DFT results

Within HSE06, Ca on Ga's site next to interstitial F in wurtzite GaN (P63mc) (charge -1, spin 1/2, about C1 symmetry, nucleus: N with 3 Ga at 1.89 to 2.04 Å and 1 Ca at 2.40 Å, with the most spin) is found to have a principal ¹⁴N hyperfine value (smallest in size) of -10.6 MHz, a principal ¹⁴N hyperfine value (middle in size) of -10.8 MHz, a principal ¹⁴N hyperfine value (largest in size) of 101 MHz and a core-polarization part of the isotropic ¹⁴N hyperfine coupling of -38.1 MHz.
Within HSE06, a complex of a N monovacancy and a Sc substitutional on Al in 2H-AlN (charge -2, spin 1/2, about C1 symmetry, nucleus: N with 4 Al at 1.86 to 1.97 Å, 3.53 Å from the atom with the most spin) is found to have a principal ¹⁴N hyperfine value (smallest in size) of 24.0 MHz, a principal ¹⁴N hyperfine value (middle in size) of 24.1 MHz, a principal ¹⁴N hyperfine value (largest in size) of 30.8 MHz and a core-polarization part of the isotropic ¹⁴N hyperfine coupling of -1.77 MHz.
Within HSE06, Hg on Si's site in β-Si3N4 (P63/m) (charge +1, spin 3/2, about C1 symmetry, nucleus: N with 2 Si at 1.71 to 1.73 Å and 1 Hg at 2.06 Å, 3.45 Å from the atom with the most spin) (remark: the ground state is unsure) is found to have a principal ¹⁴N hyperfine value (smallest in size) of -0.81 MHz, a principal ¹⁴N hyperfine value (middle in size) of -3.38 MHz, a principal ¹⁴N hyperfine value (largest in size) of 27.8 MHz and a core-polarization part of the isotropic ¹⁴N hyperfine coupling of -11.1 MHz.